- wurtzite AlN (P6_3mc), Cr_{Al} center, net spin 1 μB at charge +2 and 2 μB at charge +1: r2SCAN (remark: such barriers missed their lab check, and real ones can be far lower) classical barrier for hole capture at charge state +1 (configuration-coordinate diagram) 0.16 eV, hole capture barrier from Marcus theory (initial charge state +1) 0.16 eV
- gaseous RhCl, name: rhodium monochloride: binary-encounter-Bethe (BEB) theory on G0W0 levels//ωB97X-D3(BJ) (remark: not checked against measurements) total EI cross section (70 eV) 10.6 Å², total EI cross section (100 eV) 10.2 Å², total EI cross section (200 eV) 8.14 Å², total EI cross section (500 eV) 4.82 Å², total EI cross section (1000 eV) 2.93 Å²
- amorphous In-Ga-Zn-O (In:Ga:Zn = 1:1:4), O atom (bonded to 1 In, 1 Ga and 2 Zn; 3.67 Å from the defect) at an O vacancy holding one H (charge +1; as H on metal; the missing O was bonded to 1 Ga and 2 Zn; nearest metals Ga at 1.8 Å, Zn at 2.1 Å, Zn at 2.8 Å, Zn at 3.2 Å and Zn at 3.3 Å): r2SCAN (remark: such values missed their lab check; a learned potential made the glass) C_Q (e²qQ/h) of ¹⁷O 2.90 MHz, EFG asymmetry parameter η 0.34
- hexagonal AlTa2C (P6_3/mmc), F_{i} center, most stable site, F next to 3 Al and 2 Ta, F taken from HF with release of H2: PBEsol on rescaled r²SCAN geometries (remark: not checked against measurements) solution energy without ZPE correction 0.63 eV, energy of solution corrected for zero-point vibrations using r2SCAN frequencies 0.56 eV
- gaseous Mo(NtBu)2Cl, name: bis(tert-butylimido)chloromolybdenum: G0W0@ωB97X-D3(BJ)//ωB97X-D3(BJ) (remark: not checked against measurements) ionisation energy of occupied level 19, counted from the highest, degenerate levels grouped 26.8 eV
- SnSSe stacked AbC CaB on a HfSe2 layer, its Se side down and S side up (Se-Sn-S), sites lettered from the bottom, anions in capitals, strained to a common lattice: r²SCAN+rVV10 (remark: not checked against measurements) ΔE relative to AbC AbC stacking 77.01 meV per unit cell, van der Waals gap (distance between facing atomic planes) 3.780 Å, electrostatic potential difference (vacuum above minus vacuum below) -226.9 mV
- cubic In2O3, Zn_{In}-Sn_{In}, charge 0, on the In site with 6 O at 2.13 to 2.23 Å and the In site with 6 O at 2.18 Å: r2SCAN average partial charge from Bader analysis of 3 oxygen atoms 3.6 Å away from the defect center -1.29 e, Bader partial charge q on one indium atom lying 3.9 Å from the defect center 1.94 e, Bader partial charge q on one indium atom lying 4.5 Å from the defect center 1.93 e
- ordered Hf0.5Zr0.5O2 (P2_1), Re_{Hf} center, an ordered alloy: HSE06 300 K emission peak width (FWHM) for capture of a VBM hole by the 0 charge state 0.73 eV
- amorphous Ga-Zn mixed oxide with a molar Ga-to-Zn ratio of 1:1, O atom (bonded to 1 Ga and 2 Zn at 1.79 to 1.95 Å), defect-free, quenched sample 7: r2SCAN (remark: such values missed their lab check; a learned potential made the glass; the sign means little, as η is near 1) C_Q (e²qQ/h) of ¹⁷O -4.25 MHz, EFG asymmetry parameter η 0.90
- amorphous form of InGaZnO4, Zn atom (bonded to 3 O; to 4 O without the defect; 1.70 Å from the defect) at an O vacancy with one H 3.5 Å away (charge -1; as H on metal; the missing O was bonded to 3 In and 1 Zn; the metals nearest to the vacant site are Zn at 1.5 Å, Zn at 1.7 Å, Zn at 1.8 Å, Zn at 2.4 Å and Zn at 3.2 Å): r2SCAN (remark: such values missed their lab check; a learned potential made the glass; metals trap two of the electrons, and in HSE06 such forms are almost never as stable as charge +1; includes a lasting rearrangement of the glass) QCC C_Q for Zn-67 16.1 MHz, EFG asymmetry parameter η 0.76
- diamond cubic Si, Se_{Si}-As_{Si}, in its lowest form at each charge: r2SCAN V_rel (q = 0) 7.8 Å³, slope of the defect formation energy versus biaxial strain in the (001) plane (tensile positive) for charge state 0 -60 meV/%, strain derivative of the defect formation energy for uniaxial stress along [110] (tensile strain positive), charge state 0, minimum over defect orientations -62 meV/%, dE_f/dε for uniaxial stress ∥ [110] (ε > 0 in tension, q = 0, max. over orientations) 6 meV/%
- amorphous In-Zn mixed oxide with a molar In-to-Zn ratio of 2:1, O atom (bonded to 2 In and 1 Zn; 3.24 Å from the defect) at an O vacancy (charge 0; the missing O was bonded to 4 In; nearest metals In at 1.7 Å, In at 2.4 Å, In at 2.5 Å, In at 2.8 Å and Zn at 3.7 Å): LAK on r²SCAN geometries (remark: such values missed their lab check; a learned potential made the glass; includes a lasting rearrangement of the glass) C_Q (e²qQ/h) of ¹⁷O 4.15 MHz
- HO2⁻ cleavage of the Si–N bond in Si(NH2)F2–N(SiH3)2 (Si3N4 cluster model) in aqueous solution, without O–O bond scission, 3 further explicit waters, etchant at 1 mol/L, associative path: LC-ωPBE-D3(BJ)/SMD//B3LYP-D4 (remark: this method missed its lab check) Gibbs free energy of the reactant complex relative to the separated reactants at 25 °C 27.2 kJ/mol, ΔG of the first intermediate (adduct) vs. separated reactants at 25 °C -27.4 kJ/mol, ΔG(TS2, 2 H transfers) vs. separated reactants at 25 °C -1.3 kJ/mol, relative Gibbs energy of the adduct INT2 (25 °C, separated reactants as zero) -10.2 kJ/mol, Int3 adduct free energy vs. free reactants (25 °C) -0.5 kJ/mol, G(INT4, adduct) − G(separated reactants) at 25 °C -58.1 kJ/mol
- sphalerite-structure GaN:(Sr,Ti) with 16.7 at.% Sr and 16.7 at.% Ti relative to all cations, stress-free, one quasi-random Ga32Sr8Ti8N48 cell: r²SCAN+rVV10 effective CN of N 3.4, average bond length of N 1.962 Å
- amorphous In-Ga-Zn-O (In:Ga:Zn = 1:4:1), In atom (bonded to 4 O; 3.52 Å from the defect) at an O vacancy with one H 2.5 Å away (charge +1; as H on metal; the missing O was bonded to 3 Ga; the metals nearest to the vacant site are Ga at 1.8 Å, Ga at 2.2 Å, Ga at 2.3 Å, Zn at 2.8 Å and Ga at 3.1 Å): HSE06 on r²SCAN geometries (remark: such values missed their lab check, which had only other elements; a learned potential made the glass) ¹¹⁵In NQCC (C_Q) -224 MHz
- the gas-phase abstraction Rh(acac)(cod) + CH3 → Rh(cyclo[CH2CH2CHCHCH2CHCHCH])(acac) + CH4, acac: acetylacetonate, cod: 1,5-cyclooctadiene: transition-state theory with Eckart tunneling on r²SCAN-D4//ωB97X-D3(BJ) (remark: not checked against measurements) log₁₀ of the rate coefficient in cm³ molecule⁻¹ s⁻¹ at 100 °C in the high-pressure limit -14.9, log₁₀ of the rate coefficient in cm³ molecule⁻¹ s⁻¹ at 200 °C in the high-pressure limit -14.5, log₁₀ of the rate coefficient in cm³ molecule⁻¹ s⁻¹ at 300 °C in the high-pressure limit -14.3, log₁₀ of the rate coefficient in cm³ molecule⁻¹ s⁻¹ at 400 °C in the high-pressure limit -14.0